Computed values

Compound, Space group, System, observed, Method, Remark, Result
Bi2Te2S, R3m, -, -, PBE+D3(BJ), -, mean electron effective mass 0.14 m_e
InGaSb2 (indium gallium antimonide), P3m1, "(11-20)-oriented surface, film thickness 6.7 Å", -, DFT (PBE), -, ionization energy 4.73 eV
Mg2ZnO3 (magnesium zinc oxide), P-3m1, "Ga replacing Zn (Ga_Zn), 1/4 substitution", -, DFT (r2SCAN), doubtful, net spin moment of the cell 0.125 μB; largest spin moment on one atom 0.052 μB
gamma-magnesium hydride, -, "neutral Li interstitial (Li_i), 24-atom supercell, H-rich conditions", -, DFT (PBEsol), doubtful: it includes the strain energy of another functional's geometry, formation energy 1.26 eV
TaVC (tantalum vanadium carbide), P3m1, "(11-20)-oriented surface, film thickness 6.1 Å", -, PW91, doubtful: it includes the strain energy of another functional's geometry, surface energy 3.34 J/m2
Li3TaO4 (lithium orthotantalate), Pmn2_1, "neutral native Ta interstitial (Ta_i), supercell size: 32 atoms", -, DFT (r2SCAN), -, net spin moment of the cell 1 μB; largest spin moment on one atom 0.326 μB
intermetallic RhPt(110) surface, P4/mmm, film thickness 7.7 Å, -, DFT (PBEsol), -, work function 5.47 eV
Na2AuAs (sodium gold arsenide), Cmcm, -, -, PET-OMat-S (machine-learned potential), -, highest zone-centre vibration of the computed cell 221.7 cm⁻¹
NbS2 (niobium disulfide), R-3m, "2D slab, 4-layer", -, PBE+D3(BJ), -, density of states within about 0.2 eV of the Fermi level 0.570 states/eV per atom
ZrTaC2, R-3m, "neutral Ta vacancy, 28-atom cell", -, DFT (PBE), -, density of states within about 0.4 eV of the Fermi level 0.255 states/eV per atom
In2Ga5P7 (indium gallium phosphide), Imm2, "Hg replacing Ga (Hg_Ga) (site 1 of 3), x_Hg = 20%", -, DFT (r2SCAN), -, lattice constant a 3.942 Å; lattice constant b 28.14 Å; lattice constant c 5.638 Å; mean distance from the doped site to its 4 nearest neighbours 2.521 Å; change in volume per atom 2.844 %
intermetallic Fe5Pt3Ni4, Pm, -, -, DFT (LDA), -, net magnetic moment 1.34 μB/atom
Ge4H, -, "sheet, with F for the outermost H", -, LAK, -, electron affinity 6.65 eV
CoF3 (cobalt trifluoride), R-3c, "(10-10)-oriented surface, film thickness 5.9 Å", -, PBE+U, not the ground state; doubtful: it includes the strain energy of another functional's geometry, surface energy 0.15 J/m2
ZnSnN2, R3m, -, -, PBE+D3(BJ), -, calculated widest gap near the Fermi level 0.267 eV; calculated gap between filled and empty levels 0.000 eV
alpha-zirconium monosilicide(100) surface, Pnma, film thickness 6.9 Å, -, optB88-vdW, -, surface energy 2.44 J/m2
Ti3NbN4, R-3m, "(11-20) surface, 7.4 Å film", -, DFT (LDA), -, density of states within about 0.2 eV of the Fermi level 0.546 states/eV per atom
intermetallic RuNiAl6(11-20) surface, P-6m2, film thickness 10.4 Å, -, PET-OMat-S (machine-learned potential), -, surface energy 1.22 J/m2
Mg2ZnHgSeTe3, Aem2, -, -, PBEsol+D3(BJ), -, hole mass (harmonic mean over directions) 0.238 m_e
GaAl3O6, R3, -, -, DFT (PBE), -, formation energy -2.71 eV/atom
Ta2PdS6 (tantalum palladium sulfide), C2/m, -, -, PET-MAD-S 1.6 (machine-learned potential), doubtful: it includes the strain energy of another functional's geometry, formation energy -1.00 eV/atom
Si3GeO8, P3m1, -, -, SevenNet-0 (machine-learned potential), doubtful: the cell and its end members may not have kept one structure, energy of mixing from SiO2 and GeO2 in the P63/mmc structure 9.254 meV/atom
intermetallic Al2Cu, Immm, "Ga replacing Al (Ga_Al), 1/18 substitution", -, DFT (PBEsol), -, lattice constant a 2.803 Å; lattice constant b 3.765 Å; lattice constant c 8.129 Å; mean distance from the doped site to its 12 nearest neighbours 2.739 Å; change in volume per atom 0.030 %
TiO2 (titanium dioxide), Pnma, "(001)-oriented surface, film thickness 4.5 Å", "bulk TiO2 (anatase, I41/amd): smallest direct gap 3.5 eV", PBEsol+U, -, calculated smallest direct gap 2.573 eV
GaN (gallium nitride), -, "(10-10)-oriented surface, film thickness 8.3 Å", -, DFT (r2SCAN), doubtful: it includes the strain energy of another functional's geometry, surface energy 1.86 J/m2
rutile GeO2, P42/mnm, -, band gap 4.68 eV (rutile), PBE+D3(BJ), -, calculated band gap 1.64 eV
intermetallic HgIn, -, "(11-20) thin film, t ≈ 7 Å, outermost Hg atoms replaced with Ag", -, DFT (PBE), -, mean distance to the nearest neighbour 2.905 Å; height between the outermost atoms 5.079 Å; distance from a replaced site to the nearest atom of the rest of the film 2.809 Å
intermetallic Sr3CaMg8, P3m1, -, -, DFT (PBEsol), -, calculated band gap 0.00 eV
GeSnC2, R3m, -, -, PET-OMat-S (machine-learned potential), -, volume 14.8 Å³/atom
Mo2S3Se, P2_1/m, -, -, GLLB-SC, doubtful, mean electron effective mass 0.63 m_e
IrRu, C2/m, -, -, MS2, doubtful: it includes the strain energy of another functional's geometry, formation energy -0.04 eV/atom
TlAgAl2F8 (thallium silver aluminum fluoride), I4/mmm, -, -, SevenNet-l3i5 (machine-learned potential), -, formation energy -2.86 eV/atom